DFT results

PH3 adsorbate on monoclinic ZrO2(001) bearing 7.5 bridging F per nm² from fluorination, coverage 0.93 per nm², intact | r2SCAN+rVV10 | shortest bond from adsorbate P to surface Zr 2.88 Å | largest change in P-H bond length on adsorption -0.011 Å